Relaxed structures from a DFT study of the gas-phase protolysis Ir(EtCp)(CO)2 + CH3OH → Ir(CH3O)(CO)2 + EtCpH; EtCpH: 1-ethylcyclopentadiene

They can include metastable forms and fragments. Learned potentials proposed many of the starting structures.

The products' complex (10 C, 13 H, 1 Ir and 3 O atoms, singlet), relaxed in ωB97X-D3(BJ):
27
pbc="F F F"
Ir -0.385 -1.555 0.935
C 1.253 3.782 -0.233
H 2.039 4.552 -0.231
H 0.392 4.179 -0.794
H 0.935 3.623 0.809
C 1.766 2.486 -0.852
H 2.138 2.671 -1.876
H 2.639 2.117 -0.285
C 0.756 1.378 -0.906
C -0.509 1.37 -0.428
H -1.023 2.198 0.061
C -1.102 0.037 -0.629
H -2.164 -0.196 -0.538
C -0.156 -0.798 -1.208
H -0.395 -1.735 -1.713
C 1.081 0.024 -1.491
H 1.221 0.104 -2.585
C 0.999 -0.483 1.552
O 1.862 0.183 1.92
C -0.452 -2.413 2.606
O -0.485 -2.913 3.631
C -2.498 -3.669 0.693
H -3.086 -3.342 1.574
H -3.207 -4.116 -0.028
H -1.814 -4.475 1.024
O -1.821 -2.606 0.078
H 2.015 -0.402 -1.089
